First-principles data

We ran Meep, on r²SCAN on TiV6Mo3 (space group P21/m) and found that its photomask dense-line image contrast is 91.6 % and its mask's best-focus shift between two pitches is 15.7 nm.
When the (331) face of Ni7Ge (space group Fm-3m) is calculated with DFT-r2SCAN, the surface energy is 2.22 J m⁻².
When Pd2Te3 (space group R-3m) is calculated with the Boltzmann equation for a metal (on r²SCAN's electron-phonon coupling, with PBEsol's spin-orbit correction), the r2SCAN electron mean free path at 300 K, including any spin-orbit correction is 6.8 nm, the phonon-limited electrical resistivity at 300 K (r2SCAN, including any spin-orbit correction) is 31.03 μΩ cm, the 300 K resistivity of 8-nm-wide square nanowires from r2SCAN, corrected for spin-orbit interaction where applicable is 42.1 μΩ cm, the electron Drude lifetime τ_D at T = 300 K from r2SCAN, with spin–orbit correction if any is 9.6 fs, the electrical resistivity anisotropy ratio (max/min) is 2.51 and the phonon-limited electrical resistivity at 300 K in the lowest-resistivity direction is 24.81 μΩ cm.
We ran r²SCAN+rVV10 on the (10-11) face of LuBeGe (space group P-6m2) and found that its surface energy is 1.71 J m⁻².